{"formula": "SnZnTe2", "sg": "R3m", "xc": "MACE-MPA-0+D3(BJ) (machine-learned potential)", "ΔEf [eV per atom]": -0.21}
{"formula": "nickelous oxide", "sg": "#166", "case": "neutral interstitial lithium (Liᵢ), 28-atom supercell", "xc": "PBEsol", "remark": "doubtful: the moment doesn't fit the electron count, so bands are partly filled on this k-mesh", "net spin magnetization integrated over the cell [μB]": 0.816, "maximum local spin moment [μB]": 1.243}